Calculated properties

* MgCl₂ (101̄4), reaction Mg* + 2 Cl* + 2 CH3SH(g) → Mg vacancy + Mg(SCH3)2(g) + 2 HCl(g) at a top Mg atom (originally bonded to 5 Cl), 1.56 nm^2 surface supercell: ωB97M-V//r2SCAN+rVV10 (remark: r2SCAN+rVV10 missed its lab check on which materials etch) net reaction energy per atom removed 5.22 eV
* CrF₃(011̄2), fivefold site, reaction Cr* + 3 F* + 2 Hacac(g) → Cr vacancy + CrF(acac)2(g) + 2 HF(g) at a top Cr atom (originally bonded to 5 F), 1.27 nm^2 surface supercell: rev-vdW-DF2//r2SCAN+rVV10 (remark: r2SCAN+rVV10 missed its lab check on which materials etch; includes a rearrangement of the surface; its electronic state is in doubt) net reaction energy per atom removed 3.67 eV
* ScF3(100) at its sixfold site, reaction Sc* + 3 F* + 2 CO(g) → Sc vacancy + ScF3(CO)2(g) at a top Sc atom (originally bonded to 6 F), 1.62 nm² cell: ωB97M-V//r2SCAN+rVV10 (remark: not checked against measurements; includes a rearrangement of the surface; the vacancy's form may be peculiar to r2SCAN+rVV10) net reaction energy per atom removed 3.57 eV
* α-AlF3(01-12) with one added AlF3 unit, reaction Al* + 3 F* + Htfac(g) → AlF2(tfac)(g) + HF(g) (tfac = trifluoroacetylacetonate) at the added Al atom (originally bonded to 5 F), 1.92 nm² cell: r2SCAN+rVV10 (remark: this method missed its lab check on which materials etch) net reaction energy per atom removed 2.47 eV
* (1̄11)-oriented β-ZrF₄ surface, reaction Zr* + 4 F* + 4 Si(CH3)3(OCH3)(g) → Zr vacancy + Zr(OCH3)4(g) + 4 SiF(CH3)3(g) at a top Zr atom (originally bonded to 6 F), 1.80 nm^2 surface supercell: HSE06-D3(BJ)//r2SCAN+rVV10 (remark: r2SCAN+rVV10 missed its lab check on which materials etch) net reaction energy per atom removed 2.12 eV
* HfO₂(1̄11) (monoclinic, chlorinated surface, 9.2 Cl/nm²), reaction Hf* + 4 Cl* + CNCH3(g) → Hf vacancy + HfCl4(CNCH3)(g) at a top Hf atom (originally bonded to 4 O and 3 Cl), 1.31 nm^2 surface supercell: RPBE//r2SCAN+rVV10 (remark: not checked against measurements; includes the strain of a crowded layer; may include a rearrangement of the surface) net reaction energy per atom removed -2.95 eV
* ZnF₂ (110), reaction Zn* + 2 F* + iPrOH(g) → Zn vacancy + ZnF(OiPr)(g) + HF(g) at a top Zn atom (originally bonded to 5 F), 1.65 nm^2 surface supercell: RPBE//r2SCAN+rVV10 (remark: r2SCAN+rVV10 missed its lab check on which materials etch) net reaction energy per atom removed 2.19 eV
* Ni(111) with a single adatom, reaction Ni* + 2 HCl(g) + 2 CO(g) → NiCl2(CO)2(g) + H2(g) at the added Ni atom (originally bonded to 3 Ni), 1.30 nm^2 surface supercell: r2SCAN+rVV10 (remark: not checked against measurements) net reaction energy per atom removed -2.25 eV
* (111)-oriented β-PbF₂ surface, reaction Pb* + 2 F* + HCl(g) → Pb vacancy + PbFCl(g) + HF(g) at a top Pb atom (originally bonded to 7 F), 1.35 nm^2 surface supercell: HSE06-D3(BJ)//r2SCAN+rVV10 (remark: r2SCAN+rVV10 missed its lab check on which materials etch; may include a rearrangement of the surface; the vacancy's form may be peculiar to r2SCAN+rVV10) net reaction energy per atom removed 2.73 eV
* amorphous-phase HfOF₂, reaction Hf* + 4 F* + 3 H2(g) → Hf vacancy + HfH3F(g) + 3 HF(g) at a top Hf atom (originally bonded to 6 F), 1.39 nm^2 surface supercell: ωB97M-V//r2SCAN+rVV10 (remark: r2SCAN+rVV10 missed its lab check on which materials etch; one site of one small amorphous model) net reaction energy per atom removed 9.60 eV
* fluorine-terminated rutile SnO₂(110) at 9.3 F nm⁻², reaction Sn* + 4 F* + iPrOH(g) → Sn vacancy + SnF3(OiPr)(g) + HF(g) at a top Sn atom (originally bonded to 5 O and 1 F), 1.29 nm^2 surface supercell: RPBE//r2SCAN+rVV10 (remark: r2SCAN+rVV10 missed its lab check on which materials etch; sensitive to the slab's thickness) net reaction energy per atom removed 2.91 eV
* GaF₃(011̄2), fivefold site, reaction Ga* + 3 F* + 2 HBr(g) → Ga vacancy + GaFBr2(g) + 2 HF(g) at a top Ga atom (originally bonded to 5 F), 2.01 nm^2 surface supercell: ωB97M-V//r2SCAN+rVV10 (remark: r2SCAN+rVV10 missed its lab check on which materials etch) net reaction energy per atom removed 3.45 eV
* InF₃ (011̄2), reaction In* + 3 F* + CH3CN(g) → In vacancy + InF3(CH3CN)(g) at a top In atom (originally bonded to 6 F), 1.17 nm^2 surface supercell: rev-vdW-DF2//r2SCAN+rVV10 (remark: not checked against measurements) net reaction energy per atom removed 3.26 eV
* clean CuO(111) slab, reaction Cu* + 2 HCl(g) + PMe3(g) → Cu vacancy holding 2 H + CuCl2(PMe3)(g) at a top Cu atom (originally bonded to 3 O), 1.39 nm^2 surface supercell: RPBE//r2SCAN+rVV10 (remark: not checked against measurements; another spin state is close in energy; its electronic state is in doubt; r2SCAN+rVV10 distorts this crystal's cell) net reaction energy per atom removed -2.04 eV
* amorphous HfF4, reaction Hf* + 4 F* + 3 CH3OH(g) → Hf vacancy + HfF(OCH3)3(g) + 3 HF(g) at a top Hf atom (originally bonded to 6 F), 1.39 nm² cell: HSE06-D3(BJ)//r2SCAN+rVV10 (remark: r2SCAN+rVV10 missed its lab check on which materials etch; one site of one small amorphous model) net reaction energy per atom removed 3.90 eV
* α-phase PdCl₂(110), reaction Pd* + 2 Cl* + 2 HBr(g) → Pd vacancy + PdBr2(g) + 2 HCl(g) at a top Pd atom (originally bonded to 4 Cl), 1.55 nm^2 surface supercell: HSE06-D3(BJ)//r2SCAN+rVV10 (remark: r2SCAN+rVV10 missed its lab check on which materials etch; another spin state is close in energy) net reaction energy per atom removed 5.04 eV
* LaCl₃ (101̄0), reaction La* + 3 Cl* + iPrOH(g) → La vacancy + LaCl2(OiPr)(g) + HCl(g) at a top La atom (originally bonded to 8 Cl), 1.96 nm^2 surface supercell: rev-vdW-DF2//r2SCAN+rVV10 (remark: r2SCAN+rVV10 missed its lab check on which materials etch) net reaction energy per atom removed 4.83 eV
* YF₃(010) with a single YF₃ unit added, reaction Y* + 3 F* + 3 Hhfac(g) → Y(hfac)3(g) + 3 HF(g) at the added Y atom (originally bonded to 6 F), 1.66 nm^2 surface supercell: RPBE//r2SCAN+rVV10 (remark: r2SCAN+rVV10 missed its lab check on which materials etch) net reaction energy per atom removed 0.89 eV
* bulk CdF2 (Fm-3m), etch reaction CdF2(s) + 2 CO(g) → CdF2(CO)2(g): ωB97M-V//r2SCAN+rVV10 (remark: only r2SCAN+rVV10 has a lab check's verdict) net reaction energy per atom removed 2.82 eV
* clean (010) facet of β-Ga₂O₃, reaction Ga* + 3 CH3SH(g) → Ga vacancy holding 3 H + Ga(SCH3)3(g) at a top Ga atom (originally bonded to 3 O), 1.37 nm^2 surface supercell: RPBE//r2SCAN+rVV10 (remark: r2SCAN+rVV10 missed its lab check on which materials etch; the surface is metastable, as it has a lower form) net reaction energy per atom removed -3.17 eV
* crystalline CuCl₂ (C2/m), etch reaction CuCl2(s) + 2 SMe2(g) → CuCl2(SMe2)2(g): HSE06-D3(BJ)//r2SCAN+rVV10 (remark: only r2SCAN+rVV10 has a lab check's verdict) net reaction energy per atom removed -0.02 eV
* crystalline SnF₄ (I4/mmm), etch reaction SnF4(s) + 2 HCOOH(g) → SnF2(HCOO)2(g) + 2 HF(g): rev-vdW-DF2//r2SCAN+rVV10 (remark: only r2SCAN+rVV10 has a lab check's verdict) net reaction energy per atom removed 1.01 eV
* bixbyite-structure In₂O₃(111) fluorinated to 3.4 F per nm², reaction In* + 3 F* + 2 CH3OH(g) → In vacancy + InF(OCH3)2(g) + 2 HF(g) at a top In atom (originally bonded to 3 O and 3 F), 1.78 nm^2 surface supercell: rev-vdW-DF2//r2SCAN+rVV10 (remark: r2SCAN+rVV10 missed its lab check on which materials etch) net reaction energy per atom removed 6.07 eV
* NiCl2(10-14) with one added NiCl2 unit, reaction Ni* + 2 Cl* + 2 PEt3(g) → NiCl2(PEt3)2(g) at the added Ni atom (originally bonded to 4 Cl), 1.44 nm² cell: HSE06-D3(BJ)//r2SCAN+rVV10 (remark: not checked against measurements; another spin state is close in energy) net reaction energy per atom removed -1.73 eV
* HfO₂(1̄11) (monoclinic, fluorinated surface, 18.3 F/nm²), reaction Hf* + 4 F* + 2 CF3COOH(g) → Hf vacancy + HfF2(CF3COO)2(g) + 2 HF(g) at a top Hf atom (originally bonded to 6 F; already out on the surface, 6.3 Å from its lattice site), on a reconstructed surface, cell area 1.31 nm²: r2SCAN+rVV10 (remark: this method missed its lab check on which materials etch; the surface has many rebuilt forms, and lower ones may exist; the surface is metastable, as it has a lower form) net reaction energy per atom removed 2.96 eV
* Fe (bulk) (Im-3m), etch reaction Fe(s) + 2 HCl(g) + 2 CO(g) → FeCl2(CO)2(g) + H2(g): rev-vdW-DF2//r2SCAN+rVV10 (remark: not checked against measurements) net reaction energy per atom removed -0.84 eV
* crystalline SrF₂ (Fm-3m), etch reaction SrF2(s) + 2 CH3COOH(g) → Sr(CH3COO)2(g) + 2 HF(g): ωB97M-V//r2SCAN+rVV10 (remark: only r2SCAN+rVV10 has a lab check's verdict) net reaction energy per atom removed 3.82 eV
* crystalline LiF (Fm-3m), etch reaction LiF(s) + PEt3(g) → LiF(PEt3)(g): ωB97M-V//r2SCAN+rVV10 (remark: only r2SCAN+rVV10 has a lab check's verdict) net reaction energy per atom removed 2.18 eV
* amorphous ZrF4, reaction Zr* + 4 F* + 2 SiBr4(g) → Zr vacancy + ZrF2Br2(g) + 2 SiFBr3(g) at a top Zr atom (originally bonded to 6 F), 1.39 nm² cell: rev-vdW-DF2//r2SCAN+rVV10 (remark: r2SCAN+rVV10 missed its lab check on which materials etch; one site of one small amorphous model) net reaction energy per atom removed 1.88 eV
* crystalline FeF₃ (R-3c), etch reaction FeF3(s) + 3 CH4(g) → Fe(CH3)3(g) + 3 HF(g): r2SCAN+rVV10 net reaction energy per atom removed 7.54 eV
* FeCl₂ (101̄4), reaction Fe* + 2 Cl* + HI(g) → Fe vacancy + FeClI(g) + HCl(g) at a top Fe atom (originally bonded to 5 Cl), 1.50 nm^2 surface supercell: HSE06-D3(BJ)//r2SCAN+rVV10 (remark: r2SCAN+rVV10 missed its lab check on which materials etch; includes a rearrangement of the surface; the vacancy's form may be peculiar to r2SCAN+rVV10) net reaction energy per atom removed 3.39 eV
* clean CoO(100) slab, reaction Co* + 2 HCl(g) + 2 NH3(g) → Co vacancy holding 2 H + CoCl2(NH3)2(g) at a top Co atom (originally bonded to 5 O), 1.42 nm^2 surface supercell: HSE06-D3(BJ)//r2SCAN+rVV10 (remark: not checked against measurements; a structure isn't fully relaxed; another spin state is close in energy) net reaction energy per atom removed -2.03 eV